crystal & space group & system & functional & volume [Å³ per atom] \\
\hline
NaCrTeS4 & P2/m & - & GGA-PBE & 23.8 \\
WTi4C5 & R-3m & ε_[0001] = +3.6%, uniaxial & GFN1-xTB (tight binding) & 9.7 \\
RuCoPtSi6 & P-3m1 & P-3m1 site ordering, fraction of unlike pairs = 33% & GGA-PBEsol & 14.4 \\
AuAlO2 & I4mm & at a pressure of 8 GPa & DFT-LDA & 12.8 \\
LaPt3Ga2 & P6/mmm & - & r2SCAN meta-GGA & 18.3 \\
PdAu & R-3m & - & AM05 & 15.8 \\
Ta2TiC3 & P-3m1 & -1.5% uniaxial strain along [0001] & PET-OMAD-S (machine-learned potential) & 10.5 \\
HfTi2TaSi4 & Pmmm & at a pressure of 16 GPa & MACE-MPA-0 (machine-learned potential) & 14.1 \\